Calculated properties

| crystal | space group | case | functional | remark | specific surface energy [J m-2] |
|---|---|---|---|---|---|
| tetragonal Si3CGe2 | I-4m2 | (100) face, slab thickness = 7.2 Å | DFT-LDA | doubtful: it includes the strain energy of another functional's geometry | 1.2 |
| rhombohedral LiFe6Ge4 | R-3m | (0001) face, slab thickness = 19.1 Å | DFT (PBEsol) | - | 1.7 |
| orthorhombic BaAg2TiSe4 | I222 | (001) face, slab thickness = 4.2 Å | DFT-LDA | doubtful: it includes the strain energy of another functional's geometry | 0.5 |
| monoclinic ordered Mg0.8Zn0.2O | C2/m | (100) face, slab thickness = 8.6 Å | r2SCAN meta-GGA | - | 3.3 |
| β-MoSi2 | P6222 | (0001) surface, 11.0 Å film | PET-OMat-S (machine-learned potential) | - | 1.7 |
| monoclinic ordered Ga0.4Al0.6As | Cm | (11-20) face, slab thickness = 6.0 Å | DFT (PBEsol) | - | 0.8 |
| CsCl-type nickel monoaluminide | - | (110) face, slab thickness = 10.2 Å | DFT (PBE) | - | 1.6 |
| hcp Rh | P63/mmc | (11-20) surface, 8.2 Å film | DFT (PBE) | - | 2.4 |
| CoF2 | P42/mnm | (001) surface, 6.4 Å film | MACE-MPA-0 (machine-learned potential) | - | 0.7 |
| CuPt-ordered InGaSb2 | R3m | (11-20) surface, 6.7 Å film | DFT (PBEsol) | - | 0.5 |
| fluorite-type cobalt disilicide | - | (111) face, slab thickness = 12.4 Å | DFT (PBEsol) | doubtful: it includes the strain energy of another functional's geometry | 1.7 |
| orthorhombic Ba2PbAs2 | Cmc2_1 | (100) face, slab thickness = 6.7 Å | DFT (PBEsol) | - | 0.7 |